Task: estimate the CCSD(T)//ωB97X-D3(BJ) result for the gas-phase dissociation ZnCp → Zn + Cp (remark: not checked against measurements).
Answer: bond dissociation energy at 0 K 0.94 eV

Q: What does r2SCAN-D4//ωB97X-D3(BJ) give for the gas-phase dissociation BMe(NMe2)2 → BMe(NMe2) + NMe2 (remark: not checked against measurements)?
A: The bond dissociation energy at 0 K is 4.24 eV.

Q: What does CCSD(T)//ωB97X-D3(BJ) give for Sb(SiH₃)₂ → Sb(SiH₃) + SiH₃ (gas phase) (remark: not checked against measurements)?
A: The bond dissociation energy at 0 K is 2.27 eV.

Q: What does ωB97M-V//ωB97X-D3(BJ) give for gas-phase Ir(O)H₂ fragmenting into Ir(O)H and atomic hydrogen (remark: not checked against measurements)?
A: The bond dissociation energy at 0 K is 2.96 eV.

Q: What does r2SCAN-D4//ωB97X-D3(BJ) give for MoBr(CO)₃ → MoBr(CO)₂ + CO (gas phase) (remark: not checked against measurements; a ground state's spin is unsure)?
A: The bond dissociation energy at 0 K is 2.16 eV.

Task: estimate the r2SCAN-D4//ωB97X-D3(BJ) result for the gas-phase dissociation SiFClBrI → SiFClI + Br (remark: not checked against measurements).
Answer: bond dissociation energy at 0 K 3.82 eV

Task: estimate the CCSD(T)//ωB97X-D3(BJ) result for the gas-phase dissociation Al(tBu)Cl2 → AlCl2 + tBu (remark: not checked against measurements).
Answer: bond dissociation energy at 0 K 3.07 eV

Task: estimate the ωB97M-V//ωB97X-D3(BJ) result for the gas-phase dissociation C2HCl3 → CCl2CH + Cl (parent molecule: trichloroethylene) (remark: not checked against measurements).
Answer: bond dissociation energy at 0 K 4.07 eV

Task: estimate the CCSD(T)//ωB97X-D3(BJ) result for the gas-phase dissociation InMeI → InI + CH3 (remark: not checked against measurements).
Answer: bond dissociation energy at 0 K 0.61 eV

Task: estimate the PBE0-D3(BJ)//ωB97X-D3(BJ) result for gas-phase InH₃(C₂H₄) fragmenting into InH₂(C₂H₄) and atomic hydrogen (remark: not checked against measurements).
Answer: bond dissociation energy at 0 K 2.78 eV

Task: estimate the ωB97M-V//ωB97X-D3(BJ) result for the gas-phase dissociation SbEtCl2 → SbCl2 + C2H5 (remark: not checked against measurements).
Answer: bond dissociation energy at 0 K 2.39 eV

Q: What does CCSD(T)//ωB97X-D3(BJ) give for gas-phase SiHFBr fragmenting into SiHBr and atomic fluorine (remark: not checked against measurements)?
A: The bond dissociation energy at 0 K is 5.06 eV.

Task: estimate the CCSD(T)//ωB97X-D3(BJ) result for gas-phase GeH₂ fragmenting into GeH and atomic hydrogen (remark: not checked against measurements).
Answer: bond dissociation energy at 0 K 2.92 eV

Task: estimate the PBE0-D3(BJ)//ωB97X-D3(BJ) result for GaCl₂(NH₂) → GaCl₂ + NH₂ (gas phase) (remark: not checked against measurements).
Answer: bond dissociation energy at 0 K 3.54 eV

Task: estimate the r2SCAN-D4//ωB97X-D3(BJ) result for the gas-phase dissociation Hf(NEt2)2 → Hf(NEt2) + NEt2 (remark: not checked against measurements).
Answer: bond dissociation energy at 0 K 3.48 eV

Q: What does ωB97M-V//ωB97X-D3(BJ) give for gas-phase CClI₂ fragmenting into CI₂ and atomic chlorine (remark: not checked against measurements)?
A: The bond dissociation energy at 0 K is 3.18 eV.

Q: What does CCSD(T)//ωB97X-D3(BJ) give for the gas-phase dissociation AlMe(AsH3) → Al(AsH3) + CH3 (remark: not checked against measurements)?
A: The bond dissociation energy at 0 K is 2.92 eV.

Task: estimate the ωB97M-V//ωB97X-D3(BJ) result for the gas-phase dissociation GeMe(OH)3 → GeMe(OH)2 + OH (remark: not checked against measurements).
Answer: bond dissociation energy at 0 K 4.53 eV

Task: estimate the B2GP-PLYP-D3(BJ)//ωB97X-D3(BJ) result for gas-phase WCl₂(NH₂) fragmenting into WCl(NH₂) and atomic chlorine (remark: not checked against measurements; a ground state's spin is unsure).
Answer: bond dissociation energy at 0 K 4.67 eV

Q: What does r2SCAN-D4//ωB97X-D3(BJ) give for the gas-phase dissociation SiF → Si + F (remark: not checked against measurements)?
A: The bond dissociation energy at 0 K is 6.04 eV.

Task: estimate the ωB97M-V//ωB97X-D3(BJ) result for the gas-phase dissociation Al(allyl)Me2 → Al(allyl)Me + CH3 (remark: not checked against measurements).
Answer: bond dissociation energy at 0 K 3.51 eV

Task: estimate the B2GP-PLYP-D3(BJ)//ωB97X-D3(BJ) result for the gas-phase dissociation C5Me5H → C9H13 (SMILES CC1=C(C)C(C)=C(C)[CH]1) + CH3 (parent molecule: pentamethylcyclopentadiene) (remark: not checked against measurements).
Answer: bond dissociation energy at 0 K 2.82 eV

Q: What does ωB97M-V//ωB97X-D3(BJ) give for the gas-phase dissociation SnCl3(dmae) → SnCl2(dmae) + Cl (dmae: 2-dimethylaminoethoxo) (remark: not checked against measurements)?
A: The bond dissociation energy at 0 K is 3.62 eV.

Task: estimate the CCSD(T)//ωB97X-D3(BJ) result for gas-phase GaCl₂ fragmenting into GaCl and atomic chlorine (remark: not checked against measurements).
Answer: bond dissociation energy at 0 K 1.95 eV